First-principles data

Task: estimate the optB86b-vdW result for NbPdGa [P63/mmc, No. 194].
Answer: density of states within about 0.2 eV of the Fermi energy 0.602 states/eV per atom

Q: What does r²SCAN give for Sn2GeSi [Fmm2, No. 42]?
A: The density of states within about 0.2 eV of the Fermi energy is 0.069 states/eV per atom.

Task: estimate the r²SCAN+rVV10 result for LaCo2SiGe [I4mm].
Answer: density of states within about 0.2 eV of the Fermi energy 0.623 states/eV per atom

Task: estimate the r²SCAN result for Y2IrSi [Amm2, No. 38].
Answer: density of states within about 0.2 eV of the Fermi energy 0.629 states/eV per atom and mean magnitude of the group velocity on the Fermi surface 3.339 10⁵ m/s

Q: What does optB86b-vdW give for Hf2TiMnAl3 [P6mm] (+2% uniaxial strain along [11-20])?
A: The density of states within about 0.2 eV of the Fermi energy is 0.782 states/eV per atom, the spin polarization around the Fermi energy is 32.68 %, the maximum spin magnetic moment on a single atom is 1.667 μB, the strain-induced change in total energy is 3.492 meV atom⁻¹ and the axial stress under uniaxial loading (tensile positive) is 3.199 GPa.

Q: What does GGA-PBEsol give for niobium digermanide [I4/mmm, No. 139]?
A: The density of states within about 0.2 eV of the Fermi energy is 0.308 states/eV per atom, the mean magnitude of the group velocity on the Fermi surface is 6.908 10⁵ m/s, the isotropic shear modulus μ (Hill approximation) is 124.9 GPa, the E_VRH is 295.7 GPa, the C11 is 249.8 GPa and the C12 is 126.0 GPa.

Q: What does r²SCAN+rVV10 give for MgNi2In [P63/mmc, No. 194]?
A: The density of states within about 0.2 eV of the Fermi energy is 0.590 states/eV per atom.

Task: estimate the SCAN result for Zr2N [P42/mnm, No. 136].
Answer: density of states within about 0.2 eV of the Fermi energy 0.443 states/eV per atom

Q: What does mBEEF give for Ta2Se3 [P21/m, No. 11] (+2.4% biaxial strain in the (100) plane, other dimensions held)?
A: The density of states within about 0.2 eV of the Fermi energy is 0.449 states/eV per atom.

Task: estimate the mBEEF result for Nb2C [Pnnm].
Answer: density of states within about 0.2 eV of the Fermi energy 0.417 states/eV per atom

Q: What does GGA-PBEsol give for Ga3As2Sb [P3m1, No. 156] (on the lattice of In3As2Sb)?
A: The density of states within about 0.2 eV of the Fermi energy is 0.071 states/eV per atom.

Task: estimate the AM05 result for In4BSb5 [R3m, No. 160].
Answer: density of states within about 0.2 eV of the Fermi energy 0.089 states/eV per atom

Q: What does LAK give for LuRuSn [P4/nmm, No. 129]?
A: The density of states within about 0.2 eV of the Fermi energy is 0.585 states/eV per atom.

Task: estimate the HISS result for NbRh5 [Cmmm, No. 65] (+2.4% biaxial strain in the (001) plane, other dimensions held).
Answer: density of states within about 0.2 eV of the Fermi energy 0.451 states/eV per atom, strain-induced change in total energy 31.03 meV atom⁻¹ and average in-plane stress (tensile positive) 13.98 GPa

Q: What does r²SCAN+SOC give for Sc2S [I4/mmm, No. 139]?
A: The density of states within about 0.2 eV of the Fermi energy is 0.685 states/eV per atom.

Q: What does HISS give for CdZr2N [R-3m]?
A: The density of states within about 0.2 eV of the Fermi energy is 0.321 states/eV per atom and the mean magnitude of the group velocity on the Fermi surface is 5.596 10⁵ m/s.

Q: What does HISS give for WGa [Cmcm]?
A: The density of states within about 0.2 eV of the Fermi energy is 0.445 states/eV per atom and the mean magnitude of the group velocity on the Fermi surface is 6.036 10⁵ m/s.

Q: What does WC give for YIr2Zn [R3m, No. 160]?
A: The density of states within about 0.2 eV of the Fermi energy is 0.675 states/eV per atom and the mean magnitude of the group velocity on the Fermi surface is 3.159 10⁵ m/s.

Q: What does GAM give for Hf2Au2CuZnAl2 [P-4m2]?
A: The density of states within about 0.2 eV of the Fermi energy is 0.382 states/eV per atom.

Task: estimate the HSE03 result for LaIr2B2N [I4/mmm, No. 139] (-0.8% uniaxial strain along [001]).
Answer: density of states within about 0.2 eV of the Fermi energy 0.108 states/eV per atom, strain-induced change in total energy 0.715 meV atom⁻¹ and axial stress under uniaxial loading (tensile positive) -1.972 GPa

Q: What does AM05 give for PtNiAl2 [I-4m2, No. 119]?
A: The density of states within about 0.2 eV of the Fermi energy is 0.244 states/eV per atom and the mean magnitude of the group velocity on the Fermi surface is 7.603 10⁵ m/s.

Task: estimate the rev-vdW-DF2 result for Y2PtNi [P4/mmm, No. 123].
Answer: density of states within about 0.2 eV of the Fermi energy 0.647 states/eV per atom

Q: What does BLYP give for Zr4Ag [I4/mmm]?
A: The density of states within about 0.2 eV of the Fermi energy is 1.020 states/eV per atom.

Q: What does rev-vdW-DF2 give for MgLuScIn [F-43m] (on the lattice of MgLaScIn)?
A: The density of states within about 0.2 eV of the Fermi energy is 0.883 states/eV per atom and the mean magnitude of the group velocity on the Fermi surface is 3.112 10⁵ m/s.

Q: What does GGA-PBEsol give for ZrNbV4 [F-43m] (-1% uniaxial strain along [111])?
A: The density of states within about 0.2 eV of the Fermi energy is 1.710 states/eV per atom, the strain-induced change in total energy is 0.216 meV atom⁻¹ and the axial stress under uniaxial loading (tensile positive) is -0.485 GPa.

Task: estimate the r²SCAN+SOC result for Hf4AsGaN2 [P-6m2, No. 187] (on the lattice of Hf4AuGaN2).
Answer: density of states within about 0.2 eV of the Fermi energy 0.342 states/eV per atom

Q: What does MS2 give for AgCu2Br4 [I-4, No. 82]?
A: The density of states within about 0.2 eV of the Fermi energy is 1.006 states/eV per atom.

Task: estimate the r²SCAN+D3(BJ) result for Hf3Te2 [I4/mmm, No. 139] (+1.5% uniaxial strain along [100]).
Answer: density of states within about 0.2 eV of the Fermi energy 0.431 states/eV per atom, strain-induced change in total energy 1.568 meV atom⁻¹ and axial stress under uniaxial loading (tensile positive) 1.433 GPa

Q: What does WC give for NiSi [Pmmn] (on the lattice of NiAl)?
A: The density of states within about 0.2 eV of the Fermi energy is 0.282 states/eV per atom and the mean magnitude of the group velocity on the Fermi surface is 4.403 10⁵ m/s.

Task: estimate the HSE result for Ge6SiC [P3m1, No. 156] (-1.5% biaxial strain in the (0001) plane).
Answer: density of states within about 0.2 eV of the Fermi energy 0.060 states/eV per atom, strain-induced change in total energy 5.702 meV atom⁻¹ and average in-plane stress (tensile positive) -3.184 GPa

Task: estimate the GGA-PBEsol result for Ti2ZrC3 [Immm] (on the lattice of Ti2VC3).
Answer: density of states within about 0.2 eV of the Fermi energy 0.136 states/eV per atom, orientationally averaged unscreened plasma frequency 3.642 eV and ρ0λ averaged over transport directions 24.48 10⁻¹⁶ Ω m²

Q: What does GGA-PBEsol give for Ni2AuZn3 [P4/mmm, No. 123] (on the lattice of Ni2AuCu3) (remark: doubtful)?
A: The density of states within about 0.2 eV of the Fermi energy is 0.416 states/eV per atom.